{"compound": "partially F-substituted H–Si(111), one H per top Si atom before 7.8 H→F exchanges per nm²", "system": "one impact of a neutral 25 eV Ar atom, at the instant of maximum force on the projectile, normal incidence onto a 0 K slab, aimed 0.1 Å from the highest Si, flight line 0.10 Å from F (1.6 Å above the top) and 0.10 Å from Si (at the top)", "method": "RPBE on r2SCAN geometries", "remark": "not checked against measurements; one trajectory, not a mean", "PE vs. resting slab + distant projectile [eV]": 12.64}
{"compound": "gaseous MgCpH", "system": "name: (cyclopentadienyl)hydridomagnesium", "method": "binary-encounter-Bethe (BEB) theory on G0W0 levels//ωB97X-D3(BJ)", "remark": "not checked against measurements", "Maxwellian electron-impact ionization rate coefficient at T_e = 2 eV [m³/s]": 6.8e-16, "Maxwellian electron-impact ionization rate coefficient at T_e = 3 eV [m³/s]": 4.7e-15, "Maxwellian electron-impact ionization rate coefficient at T_e = 5 eV [m³/s]": 2.6e-14, "Maxwellian electron-impact ionization rate coefficient at T_e = 10 eV [m³/s]": 1.2e-13}
{"compound": "H3PO4-promoted hydrolytic cleavage of the SiF2-NH bond (Si–N) in cyclic SiF2NH(SiH2NH) (a cluster model for silicon nitride) in water", "system": "with 3 extra explicit water molecules and 1 M etchant, via an associative route", "method": "ωB97M-V/SMD//B3LYP-D4", "remark": "this method missed its lab check", "ΔE_elec of the adduct intermediate Int3 vs. separated reactants [kJ mol⁻¹]": -113.9, "electronic energy of TS4 (H transfer) relative to the separated reactants [kJ mol⁻¹]": -97.1, "ΔE_elec of adduct IM4 relative to the isolated reactants [kJ mol⁻¹]": -98.6, "electronic energy of the 5th intermediate (adduct) minus the sum of the electronic energies of the isolated reactants [kJ mol⁻¹]": -97.5, "electronic energy of TS5 (Si–O bond cleavage) relative to the separated reactants [kJ mol⁻¹]": -91.8, "electronic energy of the sixth intermediate relative to the separated reactants (adduct) [kJ/mol]": -130.6}
{"compound": "an O vacancy near the interface of Al2O3 on In-terminated InP(001)", "system": "5.8 Å into the amorphous Al2O3 from interface 2, the lower cation-terminated (001) face of InP against Al2O3, at a site bonded to 3 Al", "method": "TASK", "remark": "one site in one model; a nearby site is lower; a lower state of another sort isn't counted; not converged with the cell's size; a lower structure may be missing; the same calculation in HSE06 missed its lab check", "(+2/+1) charge transition level above the VBM of InP [eV]": 0.66}
{"compound": "hexagonal titanium", "space_group": "P6_3/mmc", "system": "free-standing 1.02 nm diameter [10-10] nanowire, 24 atoms per unit cell", "method": "RPBE on rescaled r2SCAN geometries", "remark": "not checked against measurements", "excess energy with respect to bulk at 0 K [eV atom⁻¹]": 0.816, "(E − E_bulk)/A at 0 K (A the nominal surface area) [J m-2]": 1.89}
{"compound": "(2×1)-reconstructed Ge(100) surface with one Ge–SH and one Ge–H per dimer, all Ge–SH on the same side of the row", "system": "surface S atom (bonded to Ge, and to Zn of the adsorbate; 0.1 Å below the adsorbate-free surface's top heavy atom) beside the adsorbed product of the step S-H* + ZnEt2 → S-ZnEt* + C2H6, surface coverage 0.78 nm⁻²", "method": "HSE06 ΔSCF on r2SCAN+rVV10 geometries", "remark": "its lab check passed, but had no case like this; the product may have lower forms", "binding energy E_b of the sulfur 2p3/2 level with respect to the vacuum level of the surface without adsorbates (calibrated to one measured line) [eV]": 166.02}
{"compound": "lone Ru adatom at a square-microfaceted A step on Pd(111)", "method": "transition-state theory on RPBE with PBEsol's prefactor", "remark": "the same calculation in r2SCAN+rVV10 missed its lab check on barriers; the adatom is metastable, as it's lower once it enters or rearranges the surface; the slab's magnetism may be an artefact", "terrace hopping rate per path at 25 °C [s⁻¹]": 9e+10}
{"compound": "surface reaction SiH2I2(ads) → SiHI2(ads) + H(ads) on Ni/Si-terminated NiSi(111) initially covered with 5.2 I adatoms per nm²", "system": "in-plane cell area 1.16 nm²", "method": "harmonic transition-state theory on optB88-vdW//rev-vdW-DF2", "remark": "the same calculation in rev-vdW-DF2 missed its lab check on clean surfaces' barriers; the layer rearranges into a higher form than its reference, and a lower one may exist", "log₁₀ of the reaction probability per gas-surface collision at 300 °C, without blocking by the layer": -7.8}
{"compound": "α-cristobalite SiO2(101) with 4.9 single silanols per nm²", "system": "reaction B-O-H* + Ti(OMe)4 → B-O-Ti(OMe)3* + MeOH (next cycle's ligand exchange; following O-H* + BCl3 → O-BCl2* + HCl and then O-BCl2* + H2O → O-BCl(OH)* + HCl and then O-BCl(OH)* + H2O → O-B(OH)2* + HCl; the grafted B is bonded to one O of the surface), 1.63 nm² cell", "method": "r2SCAN+rVV10", "remark": "this method missed its lab check on barriers", "activation energy from the adsorbed state [eV]": 0.42, "saddle-point energy relative to the reactant asymptote [eV]": -0.80, "back-reaction barrier from the surface-bound products [eV]": 0.42, "overall barrier for reaction and desorption, taken as the largest uphill energy difference from any earlier to any later state [eV]": 0.77}
{"compound": "BN", "space_group": "F-43m", "system": "Si on B's site next to Si on B's site, charge +1, spin 1/2, about C2v symmetry, nucleus: Si with 4 N at 1.70 to 1.73 Å, part of the defect and with the most spin, mean of 2 alike", "method": "DFT-HSE06", "N↑ − N↓ in the atom's Voronoi cell [electrons]": 0.215, "N_s↑ − N_s↓ in the atom's PAW sphere [electrons]": 0.008, "PAW-sphere p spin population of the atom [electrons]": 0.059, "d-orbital spin population in the atom's PAW sphere [electrons]": 0.051}
{"compound": "Ru(dmbd)(CO)3 adsorbed on Al-terminated RuAl(100) precovered with 1.9 CH3CH(CH2)CH3 per nm²", "system": "1.61 nm² cell, dmbd: 2,3-dimethylbutadiene", "method": "RPBE//rev-vdW-DF2", "remark": "the same calculation in rev-vdW-DF2 missed its lab check on clean surfaces", "adsorption energy E_ads (negative = bound) [eV]": 0.42, "adsorption energy difference from the bare surface (positive if weaker) [eV]": 0.17}
{"compound": "oxygen interstitial near the heterointerface of an amorphous HfO2 film on amorphous Al2O3", "system": "0.3 Å into the amorphous Al2O3 from interface 2, bonded to 2 Al + 1 Hf at charge 0, bonded to 2 Al + 1 Hf at charge -2, Fermi level at the VBM of amorphous HfO2, against O2 molecules", "method": "HISS", "remark": "one site in one model; not checked against measurements", "E_form(q = 0) [eV]": 0.28, "E_form(q = -1) [eV]": 3.48}